Computed values

With r2SCAN, we obtain for BaMg6Si2 [C2/m] a volume per atom of 24.7 Å³/atom.